Ca4Zn3Si (space group Pmm2, No. 25) was studied in PBEsol, where its formation enthalpy equals -0.30 eV atom⁻¹.

Nb3Te2 (space group I4/mmm, No. 139) was studied in r2SCAN+rVV10, where its formation enthalpy equals -0.42 eV atom⁻¹.

Ni25Si9 (space group P3, No. 143) (spin-restricted) was studied in r2SCAN, where its formation enthalpy equals -0.44 eV atom⁻¹.

Experiment gives HgS (P3221) a formation enthalpy of -58.2 kJ/mol (α (cinnabar), 298 K). Within r2SCAN+D4, alpha-HgS is found to have a formation enthalpy of -0.25 eV atom⁻¹.

Y2CoIn6 (space group Cmmm) was studied in r2SCAN, where its formation enthalpy equals -0.25 eV atom⁻¹.

Within r2SCAN+rVV10, RbIr2Sb2 (space group I4/mmm, No. 139) is found to have a formation enthalpy of -0.33 eV atom⁻¹.

Within r2SCAN, HfWO4 (space group P2/c, No. 13) is found to have a formation enthalpy of -2.77 eV atom⁻¹.

Be2GeSiAs4 (space group I-4) was studied in r2SCAN+rVV10, where its formation enthalpy equals -0.27 eV atom⁻¹.